First-principles data

* RbPb$_{2}$NpBr$_{8}$ (P2/m): r²SCAN+U convex hull distance ΔE$_{hull}$ 52 meV/atom, mass per unit volume 4.88 g/cm3